Calculated properties

| Formula | Space group | Case | Functional | Remark | Result |
|---|---|---|---|---|---|
| cubic diamond (carbon) | - | substitutional La dopant, defect charge -1, carrier-phonon scattering not included | HSE06 (partly with r2SCAN force constants) + T-matrix and Boltzmann transport | the same calculation in r2SCAN missed its lab check on dopants that give free carriers; rough, as it's largely extrapolated to long waves; from a small supercell, whose images affect the defect strongly | lattice thermal conductivity at 300 K (1e21 defects/cm³) 86.0 W/(m K) |
| indium gallium zinc oxide (ZnInGaO₄) | R3m, no. 160 | substitutional Au on the Zn site, modeled as ordered, 1 x 10^20 defects per cm^3 of charge +1, ignoring phonon scattering by free carriers, mean over all directions | r2SCAN + T-matrix and Boltzmann transport | this method missed its lab check on dopants that give free carriers; the real, disordered material conducts heat much less well | lattice thermal conductivity at 300 K (with only the defect's mass change) 18.8 W/(m K) |
| wurtzite gallium nitride | P6₃mc, no. 186 | F interstitial, q = -1, defect density 1×10²⁰ cm⁻³, without phonon-carrier scattering | PBEsol (partly with r2SCAN force constants) + T-matrix and Boltzmann transport | the same calculation in r2SCAN missed its lab check on dopants that give free carriers; the defect's scattering is probably a little low | lattice thermal conductivity at 300 K (perpendicular to c) 155 W/(m K); lattice thermal conductivity at 300 K (along c) 152 W/(m K) |
| 4H-silicon carbide | - | substitutional Hf on the Si site, 1×10²⁰ cm⁻³ neutral defects on silicon k sites in 4H, averaged over crystal directions | PBEsol (partly with r2SCAN force constants) + T-matrix and Boltzmann transport | the same calculation in r2SCAN missed its lab check; from a small supercell, whose images affect the defect strongly | lattice thermal conductivity at 300 K (free paths limited by boundaries to 20 nm) 25.2 W/(m K); lattice thermal conductivity at 300 K (free paths limited by boundaries to 100 nm) 52.6 W/(m K); lattice thermal conductivity at 300 K (free paths limited by boundaries to 1000 nm) 78.5 W/(m K) |
| alpha-Al2O3 | R-3c | Ir on Al's site, neutral, averaged over directions | PBEsol (partly with r2SCAN force constants) + T-matrix and Boltzmann transport | the same calculation in r2SCAN missed its lab check | lattice thermal conductivity at 300 K (1e17 defects/cm³) 36.4 W/(m K); lattice thermal conductivity at 300 K (1e18 defects/cm³) 36.1 W/(m K); lattice thermal conductivity at 300 K (1e19 defects/cm³) 33.7 W/(m K); lattice thermal conductivity at 300 K (1e20 defects/cm³) 24.0 W/(m K); lattice thermal conductivity at 300 K (1e21 defects/cm³) 10.4 W/(m K) |
| zinc-blende boron phosphide | - | substitutional Ta on the B site, charge state 0, 2 unpaired spins, defect concentration 1e20 cm⁻³ | r2SCAN + T-matrix and Boltzmann transport | this method missed its lab check; leaves out scattering by the defect's spin or reorientation | lattice thermal conductivity at 300 K (with only the defect's mass change) 123 W/(m K); lattice thermal conductivity at 300 K (with only the defect's force-constant change) 168 W/(m K) |
| zinc-blende gallium arsenide | F4̄3m, no. 216 | substitutional Ni on the Ga site, charge state -1, 2 unpaired electrons, free-carrier scattering neglected, defect concentration 1 × 10²⁰ cm⁻³ | PBEsol (partly with r2SCAN force constants) + T-matrix and Boltzmann transport | the same calculation in r2SCAN missed its lab check on dopants that give free carriers; the defect's scattering is probably a little low; leaves out scattering by the defect's spin or reorientation; from a small supercell, whose images affect the defect strongly; sensitive to a small gap between the defect's levels | lattice thermal conductivity at 300 K (with only the defect's force-constant change) 17.6 W/(m K) |
| baddeleyite-type hafnium oxide | - | substitutional vanadium on the Hf site, direction-averaged, q = +1, n_def = 1e20 cm⁻³, carrier-phonon scattering not included | HSE06 (partly with r2SCAN force constants) + T-matrix and Boltzmann transport | the same calculation in r2SCAN missed its lab check on dopants that give free carriers; the host's anharmonic force constants fit less well than usual | lattice thermal conductivity at 300 K (with only the defect's mass change) 12.4 W/(m K) |
| wurtzite AlN | P63mc | Ag on Al's site, charge -2, no free-carrier scattering, 1e20 defects/cm³, averaged over directions | PBEsol (partly with r2SCAN force constants) + T-matrix and Boltzmann transport | the same calculation in r2SCAN missed its lab check on dopants that give free carriers; from a small supercell, whose images affect the defect strongly | lattice thermal conductivity at 300 K (with only the defect's mass change) 136 W/(m K) |
| zinc-blende aluminum phosphide | F4̄3m, no. 216 | substitutional Na on the Al site, q = -2, defect density 1×10²⁰ cm⁻³, without phonon-carrier scattering | r2SCAN + T-matrix and Boltzmann transport | this method missed its lab check on dopants that give free carriers; the defect's scattering is probably a little low | lattice thermal conductivity at 300 K (with only the defect's force-constant change) 45.5 W/(m K) |
| MgO | Fm-3m | K on Mg's site, charge -1, no free-carrier scattering, 1e20 defects/cm³ | PBEsol (partly with r2SCAN force constants) + T-matrix and Boltzmann transport | the same calculation in r2SCAN missed its lab check on dopants that give free carriers; the defect's scattering is probably a little low | lattice thermal conductivity at 300 K (with only the defect's force-constant change) 44.4 W/(m K) |
| zinc-blende boron nitride | - | H interstitial, q = -1, defect density 1×10²⁰ cm⁻³, without phonon-carrier scattering | PBEsol (partly with r2SCAN force constants) + T-matrix and Boltzmann transport | the same calculation in r2SCAN missed its lab check on dopants that give free carriers; the defect's scattering is probably a little low | lattice thermal conductivity at 300 K (with only the defect's force-constant change, as if it had no mass) 438 W/(m K) |
| zincite (zinc oxide) | - | substitutional N on the O site, direction-averaged, q = -1, n_def = 1e20 cm⁻³, carrier-phonon scattering not included | r2SCAN + T-matrix and Boltzmann transport | this method missed its lab check on dopants that give free carriers; the defect's scattering is probably a little low | lattice thermal conductivity at 300 K (free paths limited by boundaries to 20 nm) 10.6 W/(m K); lattice thermal conductivity at 300 K (free paths limited by boundaries to 100 nm) 21.0 W/(m K); lattice thermal conductivity at 300 K (free paths limited by boundaries to 1000 nm) 34.4 W/(m K) |
| monoclinic gallium oxide | - | vacancy on O's site, 4-fold coordinated O site, defect charge +2, isotropic average, scattering by free carriers not included | HSE06 (partly with r2SCAN force constants) + T-matrix and Boltzmann transport | the same calculation in r2SCAN missed its lab check on dopants that give free carriers; the defect's scattering is probably a little low; a lower structure may have been missed; this charge state may not be the stable one | lattice thermal conductivity at 300 K (1e17 defects/cm³) 16.2 W/(m K); lattice thermal conductivity at 300 K (1e18 defects/cm³) 16.2 W/(m K); lattice thermal conductivity at 300 K (1e19 defects/cm³) 15.9 W/(m K); lattice thermal conductivity at 300 K (1e20 defects/cm³) 13.5 W/(m K); lattice thermal conductivity at 300 K (1e21 defects/cm³) 7.62 W/(m K) |
| β-silicon nitride | P6₃/m, no. 176 | Mg interstitial, direction-averaged, q = +2, n_def = 1e20 cm⁻³, carrier-phonon scattering not included | PBEsol (partly with r2SCAN force constants) + T-matrix and Boltzmann transport | the same calculation in r2SCAN missed its lab check on dopants that give free carriers; the defect's scattering is probably a little low; this method makes the pure crystal's conductivity far too high; rough, as an atom is too loosely held to be harmonic | lattice thermal conductivity at 300 K (with only the defect's force-constant change, as if it had no mass) 127 W/(m K) |
| zinc-blende gallium antimonide | F4̄3m, no. 216 | substitutional Zn on the Ga site, q = -1, defect density 1×10²⁰ cm⁻³, without phonon-carrier scattering | PBEsol (partly with r2SCAN force constants) + T-matrix and Boltzmann transport | the same calculation in r2SCAN missed its lab check on dopants that give free carriers; the defect's scattering is probably a little low; the host's gap nearly or wholly closes in this functional | lattice thermal conductivity at 300 K (free paths limited by boundaries to 20 nm) 3.93 W/(m K); lattice thermal conductivity at 300 K (free paths limited by boundaries to 100 nm) 8.76 W/(m K); lattice thermal conductivity at 300 K (free paths limited by boundaries to 1000 nm) 17.8 W/(m K) |
| silicon-I | - | W interstitial, neutral charge state | HSE06 (partly with r2SCAN force constants) + T-matrix and Boltzmann transport | the same calculation in r2SCAN missed its lab check; from a small supercell, whose images affect the defect strongly | lattice thermal conductivity at 300 K (1e17 defects/cm³) 172 W/(m K); lattice thermal conductivity at 300 K (1e18 defects/cm³) 162 W/(m K); lattice thermal conductivity at 300 K (1e19 defects/cm³) 116 W/(m K); lattice thermal conductivity at 300 K (1e20 defects/cm³) 48.7 W/(m K) |
| hexagonal indium nitride | - | substitutional Sb on the In site, q = +2, w/o free-carrier scattering, directional avg. | r2SCAN + T-matrix and Boltzmann transport | this method missed its lab check on dopants that give free carriers; the defect's scattering is probably a little low | lattice thermal conductivity at 300 K (1e17 defects/cm³) 118 W/(m K); lattice thermal conductivity at 300 K (1e18 defects/cm³) 117 W/(m K); lattice thermal conductivity at 300 K (1e19 defects/cm³) 110 W/(m K); lattice thermal conductivity at 300 K (1e20 defects/cm³) 79.2 W/(m K); lattice thermal conductivity at 300 K (1e21 defects/cm³) 36.0 W/(m K) |